At the DFT (PBEsol) level, triclinic Zr10Mo10B2C13 [P-1, no. 2] (close pair) shows a density of states N(E) averaged over approximately E_F ± 0.4 eV of 0.440 states/eV per atom.
According to HSE06 hybrid DFT, monoclinic Ir3RhSi4 [Pm, no. 6] has a density of states N(E) averaged over approximately E_F ± 0.4 eV of 0.191 states/eV per atom.
At the DFT (PBEsol) level, B incorporated on the C sublattice (B(C)) in tetragonal HgFeC4N4S4 [I-4, no. 82] (12.5% B) shows a density of states N(E) averaged over approximately E_F ± 0.4 eV of 0.186 states/eV per atom, a near-E_F spin polarization of -99.01 %, a total magnetization of the cell of 9 Bohr magnetons and a maximum local spin moment of 3.311 Bohr magnetons.
At the HSE06 hybrid DFT level, Mn incorporated on the Al sublattice (Mn(Al)) in B2 RuAl [Pm-3m, no. 221] (1 in 16) shows a density of states N(E) averaged over approximately E_F ± 0.4 eV of 0.499 states/eV per atom, a near-E_F spin polarization of -22.69 % and a maximum local spin moment of 3.700 Bohr magnetons.
According to r2SCAN meta-GGA, Ga incorporated on the Si sublattice (Ga(Si)) (site 4 of 5) in monoclinic Ta3Si5C8 [Pm, no. 6] (1 in 10) has a density of states N(E) averaged over approximately E_F ± 0.4 eV of 0.345 states/eV per atom.
At the DFT-LDA level, InGaNSb [Pmn21] shows a density of states N(E) averaged over approximately E_F ± 0.4 eV of 0.175 states/eV per atom.
At the MS2 level, hexagonal Y10Ga3As3 [P-62m, no. 189] shows a density of states N(E) averaged over approximately E_F ± 0.4 eV of 0.664 states/eV per atom.
According to rev-vdW-DF2, a neutral Ru antisite on the Sc site (Ru(Sc)) in tetragonal ScRuPtSn [I-4m2, no. 119] (32-atom cell) has a density of states N(E) averaged over approximately E_F ± 0.4 eV of 0.423 states/eV per atom.